Computed values

At the DFT (r2SCAN) level, LaAuS2 [Pnnm] shows a mean electron effective mass of 0.39 m_e.

According to hybrid DFT (HSE06), CsCl-type nickel monoaluminide (strained +3% in shear between [110] and [001]) has a lowest optical phonon at the zone centre (negative if imaginary) of 271.9 cm⁻¹.

According to hybrid DFT (HSE06), CuAgGaBO4 [I-4] has a volume of 10 Å³/atom.

At the DFT (LDA) level, Ni7Cu [Fm-3m] shows a net magnetic moment of 0.5 μB/atom.